r2SCAN+rVV10 run on barium-doped HfO2, antipolar orthorhombic phase (Pbca), 3.12% of cation sites doped, 1.56% of oxygen sites vacant as compensation, epitaxially strained to the (001) plane of the polar phase at +1% biaxial strain, in its own lowest-energy orientation, single Hf31BaO63 SQS finished: effective coordination number of Ba = 7.3, mean bond length of Ba = 2.626 Å, effective coordination number of Hf = 6.7, mean bond length of Hf = 2.133 Å, effective coordination number of O = 3.3, mean bond length of O = 2.132 Å